Simulation summary

Calculations on C16H14N4O3S (P-1) with DFT-HSE06 yield a calculated minimum vertical gap between the valence and conduction bands of 2.35 eV and a calculated Eg (with SOC) of 2.35 eV.